When CsKSeF6 (P312) is calculated with HSE06 hybrid DFT, the a-axis lattice constant is 6.355 Å, the crystal density is 2.941 g cm⁻³ and the mean NN distance is 2.142 Å.